formula	functional	remark	valence-band offset (film minus the substrate) [eV]	conduction-band offset (film minus the substrate) [eV]
TiO2(100) [P42/mnm]/Ag2O(100) heterojunction	r2SCAN+rVV10 with HSE06 band edges	-	-1.22	1.13
SrCuAs(0001)/Se(10-10) heterojunction	r2SCAN+rVV10 with HSE06 band edges	-	0.478	-0.573
CaO(100)/BaNiO3(10-10) heterojunction, fit 2	r2SCAN+rVV10 with HSE06 band edges	-	0.911	3.03
ErAuSn(110)/Sb2S3(100) heterojunction	r2SCAN+rVV10 with HSE06 band edges	4f levels left out	1.38	-0.383